Calculations on cubic TaW3 in Pm-3n, No. 223 (-2% biaxial strain in the (110) plane) with LDA yield an electronic density of states near the Fermi level (within about 0.2 eV) of 0.648 states/eV per atom, a strain energy of 17.46 meV/atom and a mean biaxial stress (tension positive) of -8.864 GPa.